{"formula": "Mo3 Si2 V3", "sg": "R32, no. 155", "xc": "DFT (LDA)", "DOS within ~0.4 eV of EF [states/eV per atom]": 0.522}
{"formula": "BeCd2O3", "sg": "Cmc21", "case": "(110) surface, 5.0 Å film", "xc": "DFT-HSE06", "computed bandgap energy [eV]": 2.46}
{"formula": "Ga6 Ir2 Rh1", "sg": "P3̄m1, no. 164", "case": "neutral gallium antisite on the rhodium site (Ga_{Rh}), 36-atom simulation cell", "xc": "OFR2", "DOS within ~0.4 eV of EF [states/eV per atom]": 0.428}
{"formula": "B1 Se2 Ta2", "case": "freestanding sheet", "xc": "TASK", "workfunction [eV]": 5.10}